DFT results

According to r2SCAN, an O atom (bonded to 2 Ga and 1 Zn; 3.91 Å from the defect) at interstitial H (charge -1; as H on metal; nearest metals Ga at 1.6 Å, Zn at 1.8 Å, Ga at 3.1 Å, In at 3.2 Å and Ga at 3.3 Å) in amorphous 1:3:2 indium-gallium-zinc oxide (remark: not checked against measurements; a learned potential made the glass; usually not the lowest form at this charge; without the cell's charged background, about 0.2 eV higher per unit of positive charge; with the core hole its sign may differ) has an initial-state O 1s binding-energy shift (relative to its element's mean in the defect-free film) of 0.26 eV and an initial-state O 1s binding-energy shift (relative to the same atom without the defect) of 0.05 eV.